First-principles data

- wurtzite BP (10-10) surface, 13.8 Å thick film: r2SCAN average nearest-neighbour interatomic distance 1.923 Å, extent of the slab's atomic coordinates along the surface normal 11.98 Å, smallest interatomic separation 1.823 Å